Simulation summary

splitting of a free SiFI3 molecule into neutral SiFI2 and I fragments
functional: ωB97M-V//ωB97X-D3(BJ)
remark: not checked against measurements
bond dissociation energy at 0 K: 2.97 eV

cyclo[C(CHCH)CCHCHCH] surface species on iridium (211)
functional: r2SCAN+rVV10//rev-vdW-DF2
remark: the same calculation in rev-vdW-DF2 missed its lab check
formation energy (against CH4(g) and H2(g)): 6.41 eV

N vacancy in a stack of monoclinic ZrO2(010) between TiN(001) electrodes with 5.5 more O per nm², electrode site coordinated to 6 Ti, 4.3 Å in from interface 1, density per area 9.2×10¹³ cm⁻²
functional: HSE
remark: one site in one model; not checked against measurements
formation energy at the electrode's Fermi level (against N2 molecules): 2.96 eV

gas-phase reaction GaMe2Cl + NH3 → GaMeCl(NH2) + CH4
functional: r2SCAN-D4//PBE0-D3(BJ)
remark: not checked against measurements
reaction enthalpy at 298 K: -54.0 kJ/mol

the sublimation 2 Be(BH4)2(s) → Be2B4H16(g), chain structure, space group I41cd, 8 formula units per primitive cell
functional: PBE0-D4//rev-vdW-DF2
remark: the same calculation in rev-vdW-DF2 missed its lab check on differences between like compounds
static sublimation energy (no vibrations): 101.7 kJ/mol
sublimation enthalpy at 298 K: 95.5 kJ/mol

beta-Si3N4 (0001) surface bearing 6.0 NH2 and 6.0 NH per nm², etch step (*N)SiF3 + HCOOH(g) → *NH + SiF3(OCHO)(g) (HCOOH breaking the last Si-N back bond; once the site has reacted with 2 HF), cell area 1.50 nm²
functional: transition-state theory on HSE06-D3(BJ)//r2SCAN+rVV10
remark: r2SCAN+rVV10 missed its lab check on barriers
log10 of the rate of crossing the barrier in s⁻¹ (from the gas at 1 Torr, per free site, 250 °C): -1.9
log10 of the rate of crossing the barrier in s⁻¹ (from the gas at 1 Torr, per free site, 600 °C): -1.0
log10 of the rate constant of crossing the barrier in s⁻¹ (from the adsorbed state, 25 °C): -3.5
log10 of the rate constant of crossing the barrier in s⁻¹ (from the adsorbed state, 250 °C): 2.7
log10 of the rate constant of crossing the barrier in s⁻¹ (from the adsorbed state, 600 °C): 6.1

cassiterite (stannic oxide), v(O)-v(Sn) pair, global-minimum configuration found for each charge state
functional: HSE
remark: not checked against measurements
transition level above valence band (-1/-2): 1.91 eV
pressure coefficient of the transition level's height above the valence band (-1/-2): 4 meV/GPa
pressure coefficient of the transition level's depth below the conduction band (-1/-2): 51 meV/GPa

the reaction H2O* + F* → HF* + OH* on Rh(111)
functional: RPBE//rev-vdW-DF2
remark: not checked against measurements
reaction energy (each species adsorbed separately): 0.10 eV

tungsten disilicide (I4/mmm), neutral v(Si) defect, element-rich limits at μ_i = μ_i(pure element) or where a vacancy formation energy reaches zero, other compounds neglected
functional: r²SCAN
remark: not checked against measurements; may not be converged with the cell's size
formation energy (W-rich): 1.56 eV
formation energy (Si-rich): 2.03 eV

monoclinic hafnia, C(O)-Si(Hf) pair, charge +3, at a 3-fold site of O, C1 symmetry, local vibrational mode: the 2nd highest of 2, mainly a stretch of O-C
functional: HSE06 at r2SCAN's lattice
remark: its lab check passed, but had no case like this
harmonic wavenumber: 1120 cm-1

hexagonal lanthana, vanadium substitutional on La, global-minimum configuration found for each charge state
functional: DD-r2SCAN
remark: not checked against measurements
transition level above valence band (+2/+1): 2.74 eV
pressure coefficient of the transition level's height above the valence band (+2/+1): -37 meV/GPa
pressure coefficient of the transition level's depth below the conduction band (+2/+1): 40 meV/GPa

methylated amorphous SiO2 with 2.8 Si-CH3/nm² and 1.4 OH/nm² (model of SiOCH), reaction O-H* + Ir(acac)3 → O-Ir(acac)2* + Hacac (Ir(acac)3 = tris(acetylacetonato)iridium) at a full inhibitor layer of (dimethylamino)trimethylsilane (bound by SiMe3(NMe2) + H* → SiC3H9* + C2H7N; 0.7 per nm²), in-plane cell area 1.45 nm², pressure of the gas 10 Pa
functional: transition-state theory on HSE06-D3(BJ)//r2SCAN+rVV10
remark: not checked against measurements; crowded by its periodic images; one patch of a glass that a learned potential made; the product can fall back, so it assumes a further step that takes 1 s; the slab may have a lower form; with estimated vibrations
log10 of the net rate per site in s⁻¹, ignoring competing reactions (150 °C): -25.3
log10 of the net rate per site in s⁻¹, ignoring competing reactions (250 °C): -21.9
log10 of the net rate per site in s⁻¹, ignoring competing reactions (350 °C): -18.4

gas-phase reaction SnF4 + NH3 → SnF3(NH2) + HF
functional: r2SCAN-D4//PBE0-D3(BJ)
remark: not checked against measurements; the saddle lies below the separated products; the reactants first form a complex; the barrier from the reactants' complex may be much higher
activation enthalpy at 298 K (one step, from separated reactants): -15.3 kJ/mol

isolated neutral K–Tl atom pair, lowest-lying state found, measured from the free-atom dissociation limit
functional: scalar-relativistic MP2
remark: not checked against measurements
interaction energy (0.4 Å apart): 4134.7 eV
interaction energy (0.45 Å apart): 2935.0 eV
interaction energy (0.5 Å apart): 2142.1 eV
interaction energy (0.6 Å apart): 1221.5 eV
interaction energy (0.7 Å apart): 720.7 eV
interaction energy (0.8 Å apart): 436.1 eV

tantalum metal (Im-3m), relaxed [111] tensile loading at a fixed hydrostatic pressure of −2 GPa, stress and strain measured from equilibrium at that pressure
functional: RPBE
true tensile stress (at 1% tensile strain): 1.84 GPa
true tensile stress (at 2.5% tensile strain): 4.56 GPa
true tensile stress (at 5% tensile strain): 8.51 GPa
true tensile stress (at 7.5% tensile strain): 10.9 GPa
true tensile stress (at 8.8% tensile strain): 11.3 GPa
true tensile stress (at 9.4% tensile strain): 11.3 GPa

Ta2Co (I4/mcm), r2SCAN structure
functional: r2SCAN with spin–orbit coupling
mean Fermi velocity: 2.97 ×10⁵ m/s

H-terminated Si(110) (one H per top-layer Si atom), reaction Si-H* + MoO2Cl2 → Si-MoO2Cl* + HCl, supercell area of 1.25 nm²
functional: HSE06-D3(BJ)//r2SCAN+rVV10
remark: r2SCAN+rVV10 missed its lab check on barriers; a higher saddle may lie on the way; a spin crossing wasn't calculated; from a constrained structure, not a true saddle
activation barrier (from the adsorbed state): 0.72 eV
transition-state energy (relative to the separated reactants): 0.21 eV

Si0.5Ge0.5(100)(2×1) with two Cl per dimer (one on each atom), etch step (*Ge)2SiCl2 + HCl(g) → (*Ge)SiCl3 + *GeH (HCl breaking the Si-Ge back bond; once the site has reacted with 1 HCl), cleavage of the 2.41 Å bond of the Si initially coordinated by Cl at 2.05 and 2.07 Å and Ge at 2.40 and 2.41 Å, cell area 1.22 nm²
functional: HSE06-D3(BJ)//r2SCAN+rVV10
remark: r2SCAN+rVV10 missed its lab check on barriers; includes the strain of a crowded layer; one random arrangement of the alloy; other bonds change too
reverse barrier: 0.91 eV

substitutional F at the O site in a-InGaZnO with In:Ga:Zn = 4:2:3, charge -1, as a fluoride ion, with two electrons trapped near it, with F bonded to In at 2.16 Å, In at 2.33 Å, In at 2.35 Å, In at 2.61 Å
functional: r²SCAN
remark: a learned potential made the glass; in a larger cell the conduction band may take its electrons
highest harmonic wavenumber of the defect's atoms, with the host held: 319 cm-1
Bader charge of that F: -0.82 e

monoclinic HfO2(010) between TiN(001) electrodes, Hf atom (bonded to 5 O at 2.00 to 2.13 Å and 2 N at 2.19 to 2.62 Å; bonded to the added N; 2.7 Å into the monoclinic HfO2(010) from the electrode's outer plane) at interstitial N (2.1 Å into the monoclinic HfO2(010) from the electrode's outer plane) in a stack
functional: r2SCAN ΔSCF
remark: atoms' shifts narrowly missed their lab check; one small model of the interface; the stack has a lower, rebuilt form; includes a wider rearrangement of the stack; atoms move off their sites; without the defect, a final state screened by an electron from the metal, up to 1 eV under the poorly screened one; a final state screened by an electron from the metal, up to 1 eV under the poorly screened one; the frozen core made Hf's shifts 21% too large in test molecules
core-level Hf 4f binding-energy shift (relative to the same atom without the defect): 0.14 eV

Al(111) (clean surface), Hf atom (bonded to 4 N, and to 2 Al of the surface) of intact adsorbed Hf(NMe2)4, surface concentration Γ = 0.91 nm⁻²
functional: r2SCAN ΔSCF on r2SCAN+rVV10 geometries
remark: its lab check passed, but had no case like this; its calibration, in a metal, may not carry over; less sure for a transition metal in a compound
core-level Hf 4f7/2 binding energy (from the Fermi level, calibrated to one measured line): 15.81 eV

alpha-GeTe (R3m), Fe on Ge's site, with the pure elements as reservoirs
functional: r2SCAN+rVV10 with HSE06 band edges
remark: not checked against measurements
formation energy with Fermi level in mid gap: 0.61 eV
most stable charge with Fermi level in mid gap: 0.00 e

gaseous C2H5Br, name: bromoethane
functional: ωB97M-V//ωB97X-D3(BJ)
change in the cation's energy on relaxing from the neutral's geometry: -0.05 eV

aqueous species Si(OH)3–NH2, pre-attack state, target bond denoted by the dash
functional: ωB97M-V/SMD//B3LYP-D4
Si-N Wiberg bond order (bond to the leaving group): 0.83
intrinsic atomic orbital charge on the central Si: 1.91 e
intrinsic atomic orbital charge on the leaving N: -1.07 e
HOMO energy: -10.012 eV
LUMO energy (may be a diffuse state): 0.642 eV

amorphous In-Ga oxide (In:Ga = 3:1), In atom (neighbours O at 2.10, 2.15, 2.15 and 2.21 Å; nearest metal In at 2.90 Å; 4.79 Å from the defect) with the most spin in its sphere at an O vacancy holding one H (charge 0; as H on metal; the missing O was bonded to 2 In and 2 Ga; nearest metals Ga at 2.0 Å, In at 2.3 Å, Ga at 2.4 Å, In at 2.4 Å and Ga at 3.4 Å)
functional: LAK on r2SCAN geometries
remark: not checked against measurements; a learned potential made the glass; it may ionize in a larger cell; the isotropic part lacks core polarization; this form is never the stable one in HSE06
isotropic ¹¹⁵In hyperfine coupling: 3880 MHz
principal ¹¹⁵In hyperfine value (smallest in size): 3776 MHz
principal ¹¹⁵In hyperfine value (middle in size): 3778 MHz
principal ¹¹⁵In hyperfine value (largest in size): 4086 MHz

reaction of adsorbed BF with adsorbed H to form adsorbed HF and adsorbed B on ruthenium (0001)
functional: optB88-vdW//rev-vdW-DF2
remark: the same calculation in rev-vdW-DF2 missed its lab check
activation barrier from the separately adsorbed reactants: 2.51 eV

Mo(110), with half a layer of O in threefold hollows (2×1), Si atom (in C3H9Si; bonded to 3 C, and to O of the surface) of the adsorbed product of the step SiMe3(NMe2) → SiMe3* + NMe2*, coverage 0.89 per nm²
functional: r2SCAN ΔSCF on r2SCAN+rVV10 geometries
remark: its lab check passed, but had no case like this; the product may have lower forms
core-level Si 2p3/2 binding energy (from the Fermi level, calibrated to one measured line): 101.03 eV

O-deficient, La-doped monoclinic HfO2 (P21/c), 18.8% of cation sites holding La and 4.69% of O sites empty for charge neutrality, cell and ions relaxed to zero stress, single Hf26La6O61 SQS cell
functional: r2SCAN+rVV10
remark: not checked against measurements; the polar phase is strongly distorted
energy relative to the polar Pca21 phase: 16.2 meV per formula unit

wurtzite Al0.75Sc0.25N with zirconium substituted on 6.25% of cation sites and a compensating cation-vacancy concentration of 2.08% of cation sites, (0001) monodomain film, in-plane biaxial strain +1%, a single quasi-random Al32Sc12Zr3N48 configuration
functional: r2SCAN+rVV10
clamped-ion piezoelectric constant e33: -0.36 C/m²
internal-strain part of the piezoelectric constant e33: 3.29 C/m²
clamped-ion elastic constant C33: 362 GPa

alpha-aluminum oxide, C(Al)-O(i) pair, charge 0, spin 1/2, about C1 symmetry, nucleus: Al with 6 O at 1.82 to 2.05 Å, 1.82 Å from the atom with the most spin
functional: DD-PBE0 on HSE06 geometries
remark: this charge is never the stable one; the isotropic part lacks core polarization
isotropic ²⁷Al hyperfine coupling a: -16.4 MHz
axial ²⁷Al hyperfine coupling b (A∥ = a + 2b): 0.94 MHz

tantalum mononitride (P-6m2), free-standing (10-10) nanofilm (thickness 1.27 nm), 10-atomic-layer slab, asymmetrically terminated, topmost layer Ta, 300 K, J ∥ [1-210]
functional: PBEsol on rescaled r2SCAN geometries
remark: not checked against measurements; a slightly lower magnetic state may exist
ballistic conductance per width (Fermi level shifted by -0.2 eV): 9.49 G₀/nm
ballistic conductance per width (Fermi level shifted by -0.1 eV): 9.57 G₀/nm
ballistic conductance per width (Fermi level shifted by +0.1 eV): 8.26 G₀/nm
ballistic conductance per width (Fermi level shifted by +0.2 eV): 7.37 G₀/nm

decomposition of surface-bound OH to H* and O* on Si-terminated C54 TiSi2 (111)
functional: rev-vdW-DF2
remark: this method missed its lab check
activation barrier from the adsorbed reactant: 0.69 eV